Simulation summary

the gas-phase dissociative ionization e⁻ + Hf(MeCp)Me → HfMe⁺ + MeCp + 2 e⁻ / r2SCAN-D4//ωB97X-D3(BJ) (remark: not checked against measurements) / thermochemical threshold energy at 0 K 10.59 eV
reaction Cu(hfac)(vtms)* → Cu(hfac)* + vtms* on Al-terminated θ-CuAl2(001) precovered with 5.5 CH3 per nm², 1.83 nm² cell, hfac: hexafluoroacetylacetonate, vtms: vinyltrimethylsilane, SiC5H12 / harmonic transition-state theory on RPBE//rev-vdW-DF2 (remark: the saddle has no imaginary mode on a rigid slab; the surface itself rearranges; the layer rearranges into a higher form than its reference, and a lower one may exist; may be too fast, as any rise to the separated fragments isn't counted; further bonds break past the saddle) / log10 of the reaction probability per collision from the gas (300 °C, if the layer doesn't block it) -25.0
reaction [Co(NH₃)₄(H₂O)₂]³⁺ + NH₃ ⇌ [Co(NH₃)₅(H₂O)]³⁺ + H₂O in aqueous solution / ωB97M-V/SMD//B3LYP-D4 with no outer waters (remark: this method missed its lab check; the method's mean absolute error on like measurements is 8.1 log units) / log10 of the binding constant at 25 °C 8.6 / standard Gibbs energy of reaction at 25 °C -49.3 kJ/mol
F-terminated Si(111) (one F per surface Si atom), etch step (*Si)2SiF2 + HCl(g) → (*Si)SiClF2 + *SiH (HCl breaking the Si-Si back bond; once the site has reacted with 1 F2), supercell cross-section 1.15 nm² / transition-state theory on rev-vdW-DF2//r2SCAN+rVV10 (remark: r2SCAN+rVV10 missed its lab check on barriers; an adsorbed atom starts beneath the surface) / log10 of the rate of crossing the barrier in s⁻¹ (from the gas at 1 Torr, per free site, 25 °C) -18.0 / log10 of the rate of crossing the barrier in s⁻¹ (from the gas at 1 Torr, per free site, 250 °C) -9.2 / log10 of the rate of crossing the barrier in s⁻¹ (from the gas at 1 Torr, per free site, 600 °C) -4.5 / log10 of the rate constant of crossing the barrier in s⁻¹ (from the adsorbed state, 25 °C) -11.2
the aqueous cleavage of the Si-N bond of Si(NH2)3-NHSiH3 (a cluster model of silicon nitride) by water (helped by NH3), 3 further explicit waters, etchant at 1 mol/L, associative path / r2SCAN-D4/SMD//B3LYP-D4 (remark: this method missed its lab check; in ωB97M-V/SMD it lies below a neighboring minimum, so is no barrier from that side) / Gibbs energy of the first transition state relative to the separated reactants (Si-O forms and H transfer, 25 °C) 49.0 kJ/mol
host-network oxygen near the interface of a-InGaZnO₄ covered by a-SiO₂ (model 2), 1.2 Å into the amorphous InGaZnO4 from interface 1, total charge +1, reaction: O-H → H on another O, sought towards the channel's middle / HISS (remark: one path at one site in one model; not checked against measurements) / forward barrier 0.08 eV / reverse barrier 0.10 eV / reaction energy (final less initial state) -0.02 eV
cleavage of the IO–H bond in gas-phase HOI / r2SCAN-D4//ωB97X-D3(BJ) (remark: not checked against measurements) / bond dissociation energy at 0 K 3.88 eV
amorphous MoO3 with 4.1 OH per nm² (a model of molybdenum's native oxide) versus amorphous SiO2 with 4.1 OH per nm², initial uptake of HfCl4 after the inhibitor acetic acid (100 Pa; a full layer wherever it stays), precursor at 10 Pa / transition-state theory on optB88-vdW//r2SCAN+rVV10 (no better than guessing on published processes) (remark: r2SCAN+rVV10 missed its lab check on sticking probabilities; first steps on ideal surfaces, not a film's selectivity; one patch of a glass that a learned potential made; the limits are for a further step that takes 1 s or no time; the slab has a lower form; this approach missed its lab check on selectivity; uptake on SiO2 may be too low; uptake on oxidised Mo is rough) / lower limit of log10 of the uptake rate on oxidised Mo over that on SiO2 (150 °C) -5.0 / upper limit of log10 of the uptake rate on oxidised Mo over that on SiO2 (150 °C) 2.3
the gas-phase dissociative ionization e⁻ + ZnMe(Me-amd) → ZnMe⁺ + Me-amd + 2 e⁻, Me-amd: N,N'-dimethylacetamidinato / PBE0-D3(BJ)//ωB97X-D3(BJ) (remark: not checked against measurements) / thermochemical threshold energy at 0 K 10.82 eV
reaction [Co(H₂PO₄)(H₂O)₅]²⁺ ⇌ [Co(HPO₄)(H₂O)₅]⁺ + H⁺ in aqueous solution, ligand, in any protonation state: phosphate / ωB97M-V/C-PCM//B3LYP-D4 with no outer waters and a literature proton hydration energy (remark: the same calculation in ωB97M-V/SMD missed its lab check) / pKa at 25 °C -5.3
freestanding ZrO₂ membrane with (010) faces and 6 cation layers, derived from the polar oIII polymorph (Pca2_1), c-axis polarization, 2 NH₃ added to each side of the slab, in-plane cell area 27 Å² / one-shot HSE06 on r2SCAN+rVV10 orbitals and geometries (remark: not checked against measurements) / surface energy (mean of both faces, relative to the crystal and free NH3 at 0 K) 0.83 J/m² / energy relative to the bulk monoclinic (P21/c) phase and free NH3 at 0 K 293.8 meV per cation / energy of the crystal that it was cut from relative to the bulk monoclinic (P21/c) phase 62.4 meV per cation / energy change from the bare film (per NH3 taken up, negative if favorable) -0.769 eV
P42/nmc-phase Hf₀.₅Zr₀.₅O₂ with 6.25% Sc cation substitution, charge-compensated by vacancies on 1.56% of O sites, plus uncompensated vacancies on another 3.12% of O sites, fully relaxed Hf₁₅Zr₁₅Sc₂O₆₁ supercell, one special quasi-random structure / r2SCAN (remark: not checked against measurements; the tetragonal cell is distorted, and is tetragonal only on average) / shortest edge of the pseudocubic cell 5.077 Å / middle edge of the pseudocubic cell 5.081 Å / longest edge of the pseudocubic cell 5.187 Å
an isolated pair of neutral Fe and Ir atoms, lowest electronic state found, head-on collision, by centre-of-mass energy / scalar-relativistic r2SCAN (remark: not checked against measurements) / distance of closest approach (at 300 eV) 0.853 Å / distance of closest approach (at 1000 eV) 0.645 Å / distance of closest approach (at 3000 eV) 0.4691 Å
bare cubic TaN(100), distorted, C atom (bonded to 2 C and O, and to Ta of the surface) of intact adsorbed hexafluoroacetylacetone (enol), coverage 0.65 per nm² / RPBE ΔSCF on r2SCAN+rVV10 geometries (remark: not checked against measurements; the thin slab distorts; the surface is metastable, as it has a lower form; the slab is probably too thin, so it may be 0.4 eV off) / core-level C 1s binding-energy shift (relative to C bonded to O and 2 C in gaseous Hhfac, 1.31, 1.36 and 1.52 Å from its heavy neighbours, after adding the adsorbate-free surface's work function) -4.53 eV
TS1 for cleavage of the Si–N bond of Si(NH₂)₂F–NHSiH₃ (silicon nitride cluster model) by aqueous HCl, 3 further explicit waters, etchant at 1 mol/L, its parts already together, associative path; at this point: Si-O forms / B3LYP-D4/C-PCM / Si-N distance (bond to the leaving group) 1.693 Å / magnitude of the imaginary frequency 66 cm-1 / Si-O distance (forming bond) 2.579 Å / angle between the forming bond and the bond to the leaving group 80 degrees
polar orthorhombic (Pca21) HfO2 with Sr on 3.12% of the cation sites and compensating vacancies on 1.56% of the O sites, (001) film at -2% biaxial strain, one quasi-random Hf31SrO63 cell / HSE06 on r2SCAN+rVV10 geometries (remark: not checked against measurements) / calculated band gap (counting any defect levels) 5.39 eV
bare W(110), reaction benzotriazole → C6H5N3* (with its ring open), 1.13 nm² cell / r2SCAN+rVV10 (remark: not checked against measurements) / reaction energy (from the separated reactants to the adsorbed products) -5.23 eV
the reaction Al(CH3)3Cl* → Al(CH3)2Cl* + CH3* on Rh(211) / r2SCAN+rVV10//rev-vdW-DF2 (remark: the same calculation in rev-vdW-DF2 missed its lab check; a pose with a barely broken bond is lower; the slab's lower magnetic state isn't used) / activation barrier from the adsorbed reactant 0.12 eV
amorphous MoO₃ with 4.1 OH/nm² (model of the native oxide on Mo), reaction Ru(chd)(CO)3 → Ru(chd)(CO)2* + CO (Ru(chd)(CO)3 = tricarbonyl(1,3-cyclohexadiene)ruthenium), 1.46 nm² surface unit cell, gas-phase pressure of 10 Pa / transition-state theory on optB88-vdW//r2SCAN+rVV10 (remark: r2SCAN+rVV10 missed its lab check on sticking probabilities; an electron probably moves on adsorption; from a constrained structure, not a true saddle; one patch of a glass that a learned potential made; with estimated vibrations) / Arrhenius activation energy of the reaction from the adsorbed state (250 °C) 0.90 eV / log10 of the rate constant of the reaction from the adsorbed state in s⁻¹ (250 °C) 3.9
amorphous Si₃N₄ with 4.3×10¹⁴ cm⁻² NH₂ and 4.3×10¹⁴ cm⁻² NH, reaction [C2HN3]H* + RuO4 → [C2HN3]ORuO2(OH)* at a full inhibitor layer of 1,2,4-triazole (bound by triazole + NH2* → C2H2N3* + NH3; 3.4 per nm²), 1.16 nm² surface unit cell, gas-phase pressure of 10 Pa / transition-state theory on optB88-vdW//r2SCAN+rVV10 (remark: not checked against measurements; its edge-sharing tetrahedra may be unusually reactive; one patch of a glass that a learned potential made; the slab has a lower form; with estimated vibrations) / log10 of the net rate per site in s⁻¹, ignoring competing reactions (150 °C) -6.6 / log10 of the net rate per site in s⁻¹, ignoring competing reactions (250 °C) -5.3 / log10 of the net rate per site in s⁻¹, ignoring competing reactions (350 °C) -4.4
gas-phase dissociative ionization e⁻ + RhCp(CO) → Rh(CO) + Cp⁺ + 2 e⁻ / B2GP-PLYP-D3(BJ)//ωB97X-D3(BJ) (remark: not checked against measurements; a ground state's spin is unsure) / thermochemical threshold energy at 0 K 11.36 eV
interstitial F in amorphous InGaZnO4 of low density (5.53 g/cm³), mean over 3 sites with 1 In + 1 Zn around the defect's anion, Fermi level at the conduction band minimum, against ½F2 / HSE06 (remark: a learned potential made the glass; not checked against measurements) / formation energy (charge -1) -3.80 eV
amorphous multicomponent oxide with In, Ga and Zn cations in a mole ratio of 2:2:1, Zn atom (bonded to 4 O; 2.61 Å from the defect) at interstitial H (charge +1; as a hydroxyl; nearest metals Ga at 2.3 Å, Ga at 2.5 Å, Zn at 2.6 Å, In at 2.7 Å and Zn at 3.2 Å) / r2SCAN (remark: such values missed their lab check; a learned potential made the glass) / quadrupole coupling C_Q of ⁶⁷Zn -22.0 MHz / field-gradient asymmetry η 0.84
antiparallel bilayer HfS₂ sliding from AbC AcB to AbC BaC stacking, vertical pressure P_z = 8 GPa, site labels in bottom-up order, uppercase anions / optB86b-vdW (remark: not checked against measurements; sensitive to the choice of valence shells) / sliding barrier 54.06 meV per unit cell / sliding barrier per area 4.783 meV/Å² / peak interlayer shear stress 1148 MPa